| compound | space group | case | functional | remark | result | lab value |
|---|---|---|---|---|---|---|
| AlCo<sub>2</sub>Si<sub>2</sub> | P-3m1, no. 164 | Ag<sub>Co</sub>, site fraction 1/12 | r²SCAN | - | electronic DOS in a window of about ±0.4 eV centered on the Fermi energy 0.252 states/eV per atom | - |
| Ru2Al3 | I4/mmm | Nb substituting for Ru, 1 in 10 | r²SCAN | - | electronic DOS in a window of about ±0.4 eV centered on the Fermi energy 0.274 states/eV per atom | - |
| LiNbO3-type magnesium metatitanate | - | Ir<sub>Mg</sub>, site fraction 1/8 | DD-RSH-CAM | - | calculated maximum gap around the Fermi energy 3.651 eV; calculated ε(lowest unoccupied) − ε(highest occupied) 0.000 eV; cell spin magnetic moment 1 μ_B; maximum atom-resolved spin moment 0.152 μ_B | undoped MgTiO3 (geikielite, R-3): band gap = 3.7 eV |
| (001) BiRuPb<sub>2</sub>O<sub>6</sub> surface | P2<sub>1</sub>/c, no. 14 | 4.2 Å thin film | HSE06 | not the ground state | nearest-neighbor distance averaged over all atoms 2.005 angstrom; geometric slab thickness excluding atomic radii 3.510 angstrom; smallest interatomic separation 1.720 angstrom | - |
| MnCaCs<sub>2</sub>F<sub>6</sub> | Fm-3m, no. 225 | Ca<sub>Cs</sub><sup>0</sup>, 30 atoms per supercell | r²SCAN | - | cell spin magnetic moment 14 μ_B; maximum atom-resolved spin moment 4.450 μ_B | - |
| Al<sub>3</sub>Zn<sub>9</sub>Mo<sub>2</sub> | P-3m1, no. 164 | Al<sub>Mo</sub><sup>0</sup>, 42-atom supercell, elemental reference states | r2SCAN+rVV10 | - | formation enthalpy 2.11 eV | - |
| RbKSe5 | Cm | (010) surface, 12.6 Å film | HISS | - | calculated band-gap energy 1.90 eV | - |
| AlInCu<sub>2</sub>Ni<sub>2</sub>Ti<sub>2</sub> | P-4m2, no. 115 | V<sub>Ti</sub><sup>0</sup> (8-fold site), 32 atoms per supercell | r2SCAN+rVV10 | - | electronic DOS in a window of about ±0.4 eV centered on the Fermi energy 0.553 states/eV per atom | - |
| GaRhSe<sub>3</sub> | - | V<sub>Ga</sub><sup>0</sup> in a sheet, 20 atoms per supercell | HSE06 | - | calculated maximum gap around the Fermi energy 0.535 eV; calculated ε(lowest unoccupied) − ε(highest occupied) 0.074 eV; cell spin magnetic moment 1 μ_B; maximum atom-resolved spin moment 0.396 μ_B | - |
| ZnNi<sub>12</sub>Cr<sub>3</sub> | P4/mmm, no. 123 | Pd<sub>Ni</sub> (site 1 of 5), Pd doping level: 4.17% | r²SCAN | - | a-axis lattice constant 3.549 angstrom; unit-cell edge length c 14.12 angstrom; mean dopant–neighbour distance over the 12 closest atoms 2.551 angstrom; relative change in volume per atom 1.573 % | - |
| PbTiCaO<sub>5</sub> | P-1, no. 2 | - | LDA+U | doubtful: it includes the strain energy of another functional's geometry | ΔH<sub>mix</sub> relative to CaTi<sub>2</sub>O<sub>5</sub> (P-1) and CaPb<sub>2</sub>O<sub>5</sub> (P-1) 12.90 meV atom⁻¹ | - |
| TaNb10 | C2/m | - | PET-MAD-S 1.6 (machine-learned potential) | - | bulk modulus B 109 GPa | - |
| Mg4Zn3O7 | R3 | neutral O vacancy (site 1 of 3), 28-atom cell | DSH | - | calculated maximum gap around the Fermi energy 4.479 eV; calculated ε(lowest unoccupied) − ε(highest occupied) 4.479 eV | - |
| (110) CeYbSe<sub>3</sub> surface | Cmcm, no. 63 | 7.6 Å thin film | HSE06 | doubtful: this k-mesh is coarse for a metal | ionization potential 5.02 eV | - |
| AlIn<sub>2</sub> | C2/c, no. 15 | - | r2SCAN+D3(BJ)-ATM+SOC | - | average volume per atom 22.9 Å3/atom | - |
| (0001) Mo<sub>5</sub>Ta<sub>2</sub> surface | R-3m, no. 166 | 12.8 Å thin film | HSE06 | - | calculated band-gap energy 0.00 eV | - |
| (110) ZnAu<sub>2</sub>Hf surface | Fm-3m, no. 225 | 6.9 Å thin film | PBEsol | - | E<sub>surf</sub> 1.52 J m-2 | - |
| GaZnCu<sub>2</sub>Y<sub>4</sub> | R-3m, no. 166 | Sn<sub>Ga</sub>, site fraction 1/4 | r²SCAN | - | substitution energy -0.24 eV | - |
| Pd3S | Cmcm | (100) surface, 3.7 Å film | PET-OMAD-S (machine-learned potential) | - | E<sub>surf</sub> 1.52 J m-2 | - |
| Po<sub>6</sub>Bi<sub>2</sub>As<sub>4</sub>Se<sub>3</sub> | C2/m, no. 12 | - | r2SCAN+D3(BJ) | - | ΔH<sub>mix</sub> relative to Po<sub>2</sub>As<sub>2</sub>Se (R-3m) and Po<sub>2</sub>Bi<sub>2</sub>Se (R-3m) 18.40 meV atom⁻¹ | - |
| SnSr<sub>2</sub>S<sub>3</sub>Se | Ama2, no. 40 | V<sub>Se</sub><sup>0</sup>, 28-atom supercell, elemental reference states | PET-OMat-S (machine-learned potential) | - | formation enthalpy 1.51 eV | - |
| TlPdYb | P31m, no. 157 | Hf<sub>Yb</sub>, site fraction 1/9 | HSE06 | doubtful | electronic DOS in a window of about ±0.4 eV centered on the Fermi energy 0.445 states/eV per atom | - |
| Ni<sub>3</sub>Mg<sub>2</sub>LiH<sub>9</sub> | P-3m1, no. 164 | - | r²SCAN | - | electronic DOS in a window of about ±0.4 eV centered on the Fermi energy 0.130 states/eV per atom; ΔH<sub>mix</sub> relative to LiNiH<sub>3</sub> (Pm-3m) and MgNiH<sub>3</sub> (Pm-3m) -23.33 meV atom⁻¹ | - |
| Al<sub>6</sub>Cd<sub>4</sub>O<sub>12</sub>Te | I-43m, no. 217 | Pb<sub>Al</sub>, site fraction 1/12 | mBEEF | - | cell spin magnetic moment 0.999 μ_B; maximum atom-resolved spin moment 0.211 μ_B | - |